DFT results

r2SCAN run on NbV3C2As2 (P3m1, #156) finished: modulus of rigidity (G) = 128 GPa, Young's modulus E = 320 GPa, Poisson's ratio ν = 0.25, D_calc = 7.00 g/cm^3, inverse volume compressibility = 213 GPa, universal anisotropic index = 0.36
r2SCAN run on MnNiPdAu (I-4m2, #119) finished: Mn 3d projected DOS at the Fermi level (states/eV per Mn atom) = 0.26, Ni 3d projected DOS at the Fermi level (states/eV per Ni atom) = 2.32, Pd 4d projected DOS at the Fermi level (states/eV per Pd atom) = 0.45, Au 5d projected DOS at the Fermi level (states/eV per Au atom) = 0.18